First-principles data

crystal; space group; system; method; calculated band gap [eV]
Al3B5N8; P-6m2; at 8 GPa; rev-vdW-DF2; 0.00
Co₂AlSi; Fm3̄m, no. 225; ISPIN = 1; GW (G₀W₀@PBE); 0.00
MnFe₄Al₃; P4/mmm, no. 123; under uniaxial strain of +1% in the [001] direction; HSE; 0.00
IrGa₂; Fm3̄m, no. 225; -; rev-vdW-DF2; 0.00